| Formula | Space group | Method | Result |
|---|---|---|---|
| hexagonal CaZrPt2As2 | P6_3/mmc | DFT (r2SCAN) | Ca 3d PDOS at EF (states/eV/Ca atom) 0.19; Zr 4d PDOS at EF (states/eV/Zr atom) 0.69; Pt 5d PDOS at EF (states/eV/Pt atom) 0.27; As 4s PDOS at EF (states/eV/As atom) 0.011; As 4p PDOS at EF (states/eV/As atom) 0.30 |
| rhombohedral MnCN2 | R-3m | DFT (r2SCAN) | occupation n_3d per Mn atom 5.2; occupied Mn 3d band center relative to the valence band maximum -2.36 eV; occupation n_2p per C atom 1.9; occupied C 2p band center relative to the valence band maximum -6.33 eV; occupation n_2p per N atom 4.1; occupied N 2p band center relative to the valence band maximum -5.16 eV |
| monoclinic Ag2AuGa8 | C2/m | DFT (r2SCAN) | absorption cross section per unit volume of a small sphere in water from 400 to 700 nm 8.2 μm²/μm³; absorption cross section per unit volume of a small sphere in water from 700 to 1350 nm 2.1 μm²/μm³ |
| monoclinic Nb3Te4S2 | C2/m | r2SCAN+rVV10 | V/N 24.8 Å³ per atom |